r²SCAN gives hexagonal V3CoN2 (space group P63/mmc) (at the lattice parameters of V3ZnN2) (remark: doubtful) a calculated energy band gap of 0.00 eV. PET-OMat-S (machine-learned potential) predicts that tetragonal Ni5GaAs (space group P4/mmm) has a lowest optical-branch frequency at the BZ center (negative for an imaginary mode) of 136.0 cm^-1. BEEF-vdW gives LaPt2Ga (space group P63/mmc) (remark: doubtful) a mean density of states in a window of roughly ±0.2 eV centred on EF of 0.487 states/eV per atom. LAK gives a two-dimensional crystal of Sn2SeTe (remark: doubtful: it relaxed to a cell whose proportions differ from the given one's by over 8%) an average electron effective mass of 0.32 m0. PET-OMat-S (machine-learned potential) gives tetragonal GaAl4N5 (space group I-4) (+3% strain applied along the [110] axis) a ΔE vs. the undeformed cell of 7.888 meV/atom and a uniaxial stress (tension positive) of 7.794 GPa. HSE predicts that tetragonal TiP (space group I41md) has a max. atomic spin moment ms of 0.634 μ_B. r2SCAN-L gives trigonal Nb10Pb7 (space group P-31m) a mean density of states in a window of roughly ±0.4 eV centred on EF of 0.643 states/eV per atom. GGA-PBEsol predicts that monoclinic Cs2PuO2Cl4 (space group C2/m) has a total magnetic moment per atom of 0.22 μB per atom.